When an O atom (of a hydroxyl; neighbours Ga at 1.91 Å (which has 3 O), In at 2.31 Å (6 O), In at 2.44 Å (5 O); H at 1.016 Å; 1.02 Å from the defect) at interstitial H (charge -1; as a hydroxyl; nearest metals Ga at 2.3 Å, Ga at 2.6 Å, In at 2.9 Å, Ga at 2.9 Å and Zn at 3.0 Å) in amorphous phase of InGaZnO₄ (270 K/ps quench) is calculated with DFT-r2SCAN (remark: not checked against measurements; a learned potential made the glass; metals trap two of the electrons, and in HSE06 such forms are almost never as stable as charge +1; includes a lasting rearrangement of the glass; without the cell's charged background, about 0.2 eV higher per unit of positive charge; with the core hole its sign may differ), the O 1s binding energy shift in the initial-state approximation, relative to the O mean in the pristine film is 0.58 eV and the defect-induced initial-state shift in the O 1s binding energy of the same atom is 0.19 eV.